Simulation summary

[HSE06-D3(BJ)//r²SCAN+rVV10] amorphous SiO2 with 4.1 OH per nm², reaction O-H* + HfCp(NMe2)3 → O-Hf(C5H5)(NMe2)2* + HNMe2 (HfCp(NMe2)3 = (cyclopentadienyl)tris(dimethylamido)hafnium) at a full inhibitor layer of butyltrihydroxysilane (bound by Si(nBu)(OH)3 + H* → SiC4H11O2* + H2O; 2.8 per nm²), 1.45 nm² cell (remark: not checked against measurements; an unconfirmed saddle; one patch of a glass that a learned potential made; the slab has a lower form): transition-state energy (relative to the separated reactants) = 0.30 eV, activation barrier (from the adsorbed state) = 1.30 eV, shift of the transition-state energy by the inhibitor (inhibited less uninhibited surface, each at its best site) = 1.97 eV